First-principles data

| Formula | Space group | Method | Mean distance from Cu to its 4 nearest neighbours [Å] |
|---|---|---|---|
| CuInSSe | Cc, monoclinic | hybrid DFT (HSE06) | 2.401 |